Computed values

Crystal  Space group  Theory  Remark  Enthalpy of mixing ΔH_mix from the Cmmm end members YSc3N4 and YAl3N4 [meV atom⁻¹]
YSc2AlN4  Cmmm  PET-OMat-S (machine-learned potential)  doubtful: the cell and its end members may not have kept one structure  21.73